Crystal & System & Theory & Remark & Initial-state Ga 1s core-level shift (CLS) from the mean Ga binding energy in the defect-free film [eV] & Initial-state Ga 1s core-level shift (CLS) from the same atom's binding energy in the pristine structure [eV] \\
\hline
amorphous InGaZnO4 (cooled at 270 K/ps) & Ga atom (bonded to 4 O; 3.36 Å from the defect) at interstitial H (charge +1; as a hydroxyl; nearest metals Ga at 2.3 Å, Ga at 2.5 Å, In at 3.2 Å, Ga at 3.4 Å and In at 3.5 Å) & r2SCAN & not checked against measurements; a learned potential made the glass; includes a lasting rearrangement of the glass; without the cell's charged background, about 0.2 eV higher per unit of positive charge; with the core hole its sign may differ & -0.01 & 0.02 \\